Computed values

LaCo3CuC (space group #191) was studied in DFT (r2SCAN), where its formation energy equals -0.03 eV per atom.
Na2Hf(PO4)2 (space group #147) was studied in r²SCAN shifted to the HSE06 gap, where its real part of the refractive index at 589 nm with the electric field perpendicular to c equals 1.61 and its refractive index along the c axis at 589 nm equals 1.62.
Within r²SCAN+rVV10, CdGa2I2Br2 (space group #12) is found to have an effective mass of electrons of 0.74 m0.
Within DFT (r2SCAN), Y2Rh5InB2 (space group #127) is found to have an absorption cross section per unit volume of a small sphere in water from 400 to 700 nm of 15 μm²/μm³ and an absorption cross section per unit volume of a small sphere in water from 700 to 1350 nm of 5.8 μm²/μm³.
YPdGa2Al (space group I-4m2) was studied in DFT (r2SCAN), where its unscreened intraband plasma energy equals 4.71 eV, its lowest bare plasma energy over all polarisations equals 4.63 eV, its first (lowest) plasmon energy equals 14.56 eV, its plasmonic figure of merit −ε′/ε″ at 633 nm equals 0.03, its solar absorptance of an opaque sample equals 44 % and its VLT (10 nm film) equals 31 %.
Within DFT (r2SCAN), SrNiGa2 (space group #63) is found to have an elastic tensor component C44 of 29.3 GPa, an elastic tensor component C55 of 57.0 GPa and an elastic tensor component C66 of 23.2 GPa.
Within DFT (r2SCAN), Pt5GaSb (space group P4/mmm) is found to have a D(E_F) of 0.15 per eV per atom.
Pt2CuSn4 (space group #166) was studied in DFT (r2SCAN), where its optical dielectric constant (real part, 633 nm) equals -7.3 and its dielectric loss factor ε″ at 633 nm wavelength equals 15.
ScPS (space group #62) was studied in DFT (r2SCAN), where its plasma energy equals 0.77 eV, its rms electron group velocity at E_F equals 2.83 ×10⁵ m/s, its λ × ρ_0 equals 252 ×10⁻¹⁶ Ω m², its lowest Drude plasma frequency equals 0.50 eV, its max. plasma freq. equals 0.91 eV and its figure of merit ρλ along the optimal transport axis equals 180 ×10⁻¹⁶ Ω m².
Within DFT (r2SCAN), Ag2Zn5Ga5 (space group #12) is found to have a width of the energy range where the principal components of Re ε differ in sign of 0.00 eV and an average interband dielectric loss factor ε″ over the 800–2500 nm band of 95.
CaHfSb2 (space group #166) was studied in r²SCAN+rVV10, where its Hf 5d electron count per atom (filled states) equals 2.8, its Sb 5s electron count per atom (filled states) equals 1.6, its occupied Sb 5s band center relative to the Fermi level equals -9.38 eV, its Sb 5p electron count per atom (filled states) equals 4.2 and its occupied Sb 5p band center relative to the Fermi level equals -2.52 eV.
Sr2Pt2Bi (space group #15) was studied in r²SCAN+rVV10, where its average interband dielectric loss factor ε″ over the 800–2500 nm band equals 18.
Within r²SCAN+rVV10, RbAgHfTe3 (space group P21/m) is found to have a splitting of the top two valence bands of 0.27 eV.
Ti3Ge2 (space group #127) was studied in DFT (r2SCAN), where its average Ti Bader charge equals 1.08 e and its average Ge Bader charge equals -1.62 e.
Ba2UO2(PO4)2 (space group #12) was studied in r²SCAN shifted to the HSE06 gap, where its direct optical absorption onset E_onset at 1 μm⁻¹ equals 4.45 eV, its calculated excess of the optical onset over the energy gap equals 0.19 eV, its direct optical absorption onset E_onset at 10 μm⁻¹ equals 4.76 eV, its direct-transition absorption coefficient α(589 nm) equals 0.00 per μm and its ideal PCE at 0.5 μm absorber thickness (direct transitions only) equals 0.0 %.
Within DFT (r2SCAN), SrSnV2O8 (space group C2/c) is found to have a ∂E_g/∂p of 32.1 meV/GPa, a calculated volume deformation potential of the band gap a_V of -1.80 eV, a calculated volume deformation potential of the minimum direct band gap of -1.11 eV and a K of 55.9 GPa.
Within r²SCAN+rVV10, AuS2Br2 (space group #2) is found to have a mean atomic volume of 27.5 Å³ per atom.
Within hybrid DFT (HSE06), Rb2ZnF6 (space group Fm-3m) is found to have a calculated minimum vertical gap between the valence and conduction bands of 2.17 eV.
Cs2PuI6 (space group Fm-3m) was studied in r²SCAN+U, where its magnitude of C_Q(I) equals 264 MHz and its position of the highest-frequency peak in the iodine NQR spectrum equals 79.1 MHz.
MnP3O9 (manganese(III) metaphosphate) (space group #2) was studied in r²SCAN+U, where its formation energy equals -2.29 eV per atom.
CaZr4Se8 (space group #166) was studied in r²SCAN+rVV10, where its elastic tensor component C11 equals 118 GPa, its elastic tensor component C12 equals 27.2 GPa, its elastic tensor component C13 equals 20.7 GPa, its elastic tensor component C33 equals 47.8 GPa, its elastic tensor component C44 equals 23.9 GPa and its elastic tensor component C14 equals -9.2 GPa.
YFeCuGe2 (space group #119) was studied in DFT (r2SCAN), where its d_NN(Cu–Ge) equals 2.40 Å, its d_NN(Fe–Ge) equals 2.40 Å and its d_NN(Y–Ge) equals 3.14 Å.
Na2SrThCl8 (space group P2/m) was studied in r²SCAN+rVV10, where its hole effective mass m_h* at 8° to the [101] axis equals 1.7 m0 and its hole effective mass m_h* at 7° to the [10−1] axis equals 18 m0.
Within hybrid DFT (HSE06), Ba3SrSi8O8N8 (space group #1) is found to have a calculated E_g of 5.33 eV.